Calculated properties

Calculations on an O atom (bonded to 1 In and 2 Ga; 3.68 Å from the defect) at interstitial H (charge -1; as a hydroxyl; nearest metals Ga at 2.3 Å, Ga at 2.6 Å, In at 2.7 Å, Ga at 2.8 Å and Ga at 3.1 Å) in amorphous InGaO_x (In/Ga = 1/5) with r²SCAN (remark: such values missed their lab check; a learned potential made the glass; metals trap two of the electrons, and in HSE06 such forms are almost never as stable as charge +1) yield a C_Q(¹⁷O) of 4.84 MHz and a quadrupolar asymmetry parameter ηQ of 0.39.